First-principles data

2H-SiC (P63mc) (started as wurtzite) was studied in LAK (remark: doubtful: it includes the strain energy of another functional's geometry), where its energy relative to the Cm phase equals -710.9 meV atom⁻¹.
Within Tersoff (force field), zinc-blende Si₀.₅Ge₀.₅ is found to have an energy relative to the Cm phase of 0.61 meV atom⁻¹.